Calculated properties

| Formula | Symmetry | Functional | Remark | Result |
|---|---|---|---|---|
| rhombohedral CrCu3Li4O8 | R-3m, #166 | r2SCAN | - | Néel transition temperature 240 K; magnetic transition temperature from mean-field theory (MFT) 424 K; Curie–Weiss θ -149 K; spin-wave bandwidth 179 meV |
| tetragonal AuFePSr | P4/nmm, #129 | r2SCAN | - | Néel transition temperature 277 K; slowest magnon speed 17 km s⁻¹ |
| tetragonal CaMn2O6Sr | I-42m, #121 | r2SCAN | - | Néel transition temperature 107 K; magnetic transition temperature from mean-field theory (MFT) 178 K; Curie–Weiss θ -279 K; spin-wave bandwidth 33 meV; maximum spin-wave velocity 11 km s⁻¹; slowest magnon speed 9.3 km s⁻¹ |
| AgCrZrS4 | P2/m | r2SCAN | - | Néel transition temperature 51 K; Curie–Weiss θ 49 K; maximum spin-wave velocity 4.3 km s⁻¹; slowest magnon speed 1.6 km s⁻¹ |
| tetragonal CrRh6Ti | P4/mmm, #123 | r2SCAN | - | Néel transition temperature 384 K; magnetic transition temperature from mean-field theory (MFT) 479 K; Curie–Weiss θ -76 K; spin-wave bandwidth 251 meV; maximum spin-wave velocity 60 km s⁻¹ |
| orthorhombic Cr2NbP | Cmcm, #63 | r2SCAN | With all its spins parallel, the crystal lies 92 meV per spin above this order in r2SCAN, which is far less than in the model. So its spins don't follow the model, and none of these values can be relied on | Néel transition temperature 577 K; magnetic transition temperature from mean-field theory (MFT) 980 K; Curie–Weiss θ -952 K; spin-wave bandwidth 324 meV; maximum spin-wave velocity 85 km s⁻¹ |
| orthorhombic Ca2MnS3 | Pnma, #62 | r2SCAN | - | Néel transition temperature 47 K |
| tetragonal Nb5Sn2V | P-4m2, #115 | r2SCAN | - | Néel transition temperature 189 K; Curie–Weiss θ 264 K |
| orthorhombic CoHfO8Sr4 | Cmmm, #65 | r2SCAN+U | - | Néel transition temperature 3.8 K; magnetic transition temperature from mean-field theory (MFT) 5.2 K; Curie–Weiss θ -4.3 K; spin-wave bandwidth 3.1 meV; maximum spin-wave velocity 2.1 km s⁻¹; slowest magnon speed 0.84 km s⁻¹ |
| triclinic Cu3FO3 | P-1, #2 | r2SCAN | - | Néel transition temperature 43 K |
| monoclinic Mn2O6Ti | C2/m, #12 | r2SCAN+U+rVV10 | - | Néel transition temperature 48 K; maximum spin-wave velocity 1.6 km s⁻¹; slowest magnon speed 0.31 km s⁻¹ |
| W4Mn | I4/m | r2SCAN | - | Néel transition temperature 493 K; magnetic transition temperature from mean-field theory (MFT) 601 K; spin-wave bandwidth 230 meV |
| ZrNi2P2 | P-3m1 | r2SCAN | - | Néel transition temperature 86 K; maximum spin-wave velocity 35 km s⁻¹ |
| tetragonal TiZn3Zr4 | P4/mmm, #123 | r2SCAN | - | Néel transition temperature 486 K; magnetic transition temperature from mean-field theory (MFT) 804 K; Curie–Weiss θ -649 K; spin-wave bandwidth 209 meV; maximum spin-wave velocity 76 km s⁻¹ |
| ScTi2Sb | Cmcm | r2SCAN | The state that began with all its spins parallel has lost its moments, and lies 4.0 meV per spin above this order in r2SCAN, which is far less than parallel spins do in the model. So its spins don't follow the model, and none of these values can be relied on | Néel transition temperature 92 K; magnetic transition temperature from mean-field theory (MFT) 294 K |
| tetragonal AgPdV3 | I4mm, #107 | r2SCAN | The state that began with all its spins parallel has lost its moments, and lies 53 meV per spin above this order in r2SCAN, which is far less than parallel spins do in the model. So its spins don't follow the model, and none of these values can be relied on | Néel transition temperature 577 K; magnetic transition temperature from mean-field theory (MFT) 952 K; Curie–Weiss θ -324 K; spin-wave bandwidth 492 meV; maximum spin-wave velocity 99 km s⁻¹ |